{"formula": "β-Si3N4(0001) with 6.0 NH2 and 6.0 NH per nm², then modified (NH2 replaced by F: 0.7 per nm²)", "case": "recoil ejection of SiF from the surface, 21.81 eV of recoil energy imparted along the outward normal to the entire SiF moiety, attached via 3 Si–N bonds with its Si lying 2.32 Å beneath the topmost atom, 1.50 nm² simulation cell, 0 K, single run", "xc": "r²SCAN molecular dynamics", "SiF height at 5.73 fs relative to its initial position [Å]": 0.53, "SiF height at 11.62 fs relative to its initial position [Å]": 1.02, "SiF height at 18.99 fs relative to its initial position [Å]": 1.55, "SiF height at 27.11 fs relative to its initial position [Å]": 2.03, "SiF height at 37.54 fs relative to its initial position [Å]": 2.56, "SiF height at 47.81 fs relative to its initial position [Å]": 3.00}